Calculated properties

| formula | space group | case | method | remark | result | measured |
|---|---|---|---|---|---|---|
| tetragonal Lu3ZrHgTl3 | P4mm, no. 99 | - | r2SCAN | - | volumetric mass density 12.33 g/cm3; formation energy ΔE_cp relative to the most competing phases 42 meV per atom; E_coh 3.46 eV atom⁻¹; Fermi-level density of states 0.60 per eV per atom | - |
| rhombohedral Re3ON | R-3m, no. 166 | - | r2SCAN | - | shear modulus 78 GPa; E 196 GPa | - |
| MgSc4N4 | I4/mmm | - | r2SCAN | - | bulk modulus K 161 GPa | - |
| rhombohedral KPrS2 | R-3m, no. 166 | - | r2SCAN+rVV10 with independent particles and HSE06's gap, at 589 nm | 4f levels left out | birefringence at 589 nm (if below the direct band gap) 0.148; refractive index n at 589 nm (below the direct band gap) 2.28 | - |
| tetragonal SnV4O9 | P4/n, no. 85 | - | r2SCAN+U | - | ΔE_f -2.3 eV atom⁻¹ | - |
| TaO2Br | P4/mmm | - | r2SCAN, of the electrons alone, at long wavelengths | - | birefringence δ 0.138; n 2.079 | - |
| monoclinic (OF2)(PF5) | P21, no. 4 | - | r2SCAN+rVV10 | - | magnetic moment 0.0 μ_B/atom | - |
| orthorhombic HgPdTe | Pnma, no. 62 | - | r2SCAN | - | volumetric mass density 9.58 g/cm3; formation energy ΔE_cp relative to the most competing phases 121 meV per atom; E_coh 2.44 eV atom⁻¹; Fermi-level density of states 0.31 per eV per atom | - |
| rhombohedral Tl2ReTcS4 | R-3, no. 148 | - | G0W0@r2SCAN (with r2SCAN's spin-orbit coupling added) | - | calculated smallest direct gap from G0W0 with spin-orbit coupling 1.75 eV; calculated offset of the smallest direct gap above the band gap in G0W0 with SOC 0.00 eV | - |
| rutile hafnium oxide | - | temperature: 300, grain: 20 | r2SCAN | - | lattice contribution to the thermal conductivity at 300 K, maximized over direction (Boltzmann equation, r2SCAN functional) 34.42 W/m·K; κ_L (avg., isotopically pure, 300 K, r2SCAN-BTE) 26.52 W/m·K; four-phonon contribution to the total scattering rate of heat-carrying phonons at 300 K (BTE, r2SCAN) 5.4 %; MFP below which phonons contribute 50% of κ_lat at 300 K (r²SCAN, BTE) 54.1 nm; a-axis lattice thermal conductivity at 300 K (r2SCAN, phonon BTE) 22.34 W/m·K; lattice thermal conductivity along the b axis at 300 K (BTE, r2SCAN) 22.34 W/m·K | HfO2 (phase not stated): thermal conductivity = 1.67 W/(m K) (311 K) |
| tetragonal BiIn2S4 | P4/nnc, no. 126 | wavelength: 355, thickness: 2000, diameter: 80, bias: 5, gap: HSE06, bands: semilocal | HSE06, with r2SCAN's spin-orbit correction | - | calculated photodiode E_g 2.17 eV | - |
| tetragonal Ti3Cu | P4/mmm, no. 123 | - | r2SCAN | - | magnetic moment 1.0 μ_B/atom | - |